Computed values

Sc2AlGaO6 in Cm, at 4 GPa by DFT-PBEsol (remark: doubtful) -> orientationally averaged effective hole mass (harmonic average) 1.587 m0
Br2CaH12O6 in P321, no. 150 by vdW-DF-cx -> orientationally averaged effective hole mass (harmonic average) 1.287 m0
IPZr, freestanding sheet by DFT-PBE -> orientationally averaged effective hole mass (harmonic average) 0.337 m0
rutile F2Mg in P4_2/mnm, no. 136, +1.6% uniaxial deformation along [110], cell otherwise fixed by PBEsol+D3 -> orientationally averaged effective hole mass (harmonic average) 2.953 m0, strain energy 1.364 meV/atom, σ_uniaxial (tensile > 0) 3.226 GPa
ordered Ge2.5Si0.5N4 in R-3m, no. 166 by DFT-PBEsol -> orientationally averaged effective hole mass (harmonic average) 0.756 m0
ordered Mg0.4Zn0.6O in Imm2, no. 44, +1% equibiaxial strain in (010), other strain components zero by DFT-PBEsol -> orientationally averaged effective hole mass (harmonic average) 1.177 m0, strain energy 2.013 meV/atom, direction-averaged in-plane stress σ_ip (positive for tension) 2.984 GPa
PbSeTeZn in P3m1, no. 156 by WC -> orientationally averaged effective hole mass (harmonic average) 0.451 m0, C11 47.65 GPa, C12 27.06 GPa, C13 30.65 GPa, C33 61.50 GPa
Mg6O7Zn in R-3m, no. 166 by DFT-PBE -> orientationally averaged effective hole mass (harmonic average) 1.591 m0